DFT results

compound  space group  functional  total-energy difference E − E(ordered C2221) [meV atom⁻¹]
Ga2AlN3  No. 21  HSE06  0.783